Calculated properties

Compound	Symmetry	Case	Theory	Remark	Result
Sr5Pd2Ag	Fmmm	neutral Sr vacancy (4-fold site), 32-atom cell	HISS	-	density of states within about 0.4 eV of the Fermi level 0.514 states/eV per atom
Pd<sub>5</sub>Se<sub>4</sub>	P2<sub>1</sub>/c, monoclinic	-	vdW-DF2	-	density of states within about 0.4 eV of the Fermi level 0.440 states/eV per atom
BaPtIn<sub>5</sub>	P4/mmm, tetragonal	V<sub>In</sub><sup>0</sup> defect (3-fold site), 28-atom supercell	GGA-PBEsol	-	density of states within about 0.4 eV of the Fermi level 0.421 states/eV per atom
NiBi<sub>2</sub>O<sub>6</sub>	Pnnm, orthorhombic	Ni<sub>i</sub><sup>0</sup> defect, 36-atom supercell	HSE06 hybrid DFT	-	density of states within about 0.4 eV of the Fermi level 0.112 states/eV per atom; spin polarisation near the Fermi level -9.05 %; net spin moment of the cell 5.151 μB; largest spin moment on one atom 1.744 μB
CoGa5	I4/mcm	neutral B interstitial, 24-atom cell	HSE06 hybrid DFT	-	density of states within about 0.4 eV of the Fermi level 0.174 states/eV per atom
HfCo<sub>6</sub>Ge<sub>4</sub>Si<sub>2</sub>	P312, trigonal	Ga<sub>Ge</sub> defect (site 1 of 3), 1 out of 12	DFT-LDA	doubtful: the cells may differ in a second way, such as a distortion that only some of them made, so their differences needn't come from the stated change	density of states within about 0.4 eV of the Fermi level 0.631 states/eV per atom
SnGeTe3	Ima2	In substituting for Sn, 1 in 6	r2SCAN meta-GGA	-	density of states within about 0.4 eV of the Fermi level 0.267 states/eV per atom
La<sub>3</sub>TiSb<sub>5</sub>	P6<sub>3</sub>/mcm, hexagonal	Hf<sub>Ti</sub> defect, 1 out of 4	HISS	doubtful	density of states within about 0.4 eV of the Fermi level 0.244 states/eV per atom
Pt<sub>2</sub>CuGa	I4/mmm, tetragonal	-	r2SCAN meta-GGA	-	density of states within about 0.4 eV of the Fermi level 0.251 states/eV per atom
ScBiRu<sub>2</sub>O<sub>6</sub>	R3, rhombohedral	-	r2SCAN meta-GGA	doubtful: the average over energy may be far from the value at the Fermi level itself, and can even change the other way	density of states within about 0.4 eV of the Fermi level 0.662 states/eV per atom
UCu<sub>2</sub>As<sub>2</sub>	P-3m1, trigonal	Au<sub>Cu</sub> defect, 1 out of 12	MS-B86bl	-	density of states within about 0.4 eV of the Fermi level 0.727 states/eV per atom; spin polarisation near the Fermi level 89.49 %; net spin moment of the cell 12 μB; largest spin moment on one atom 2.030 μB
Pd9AgBi2	P4/mmm	-	r2SCAN-L	-	density of states within about 0.4 eV of the Fermi level 0.644 states/eV per atom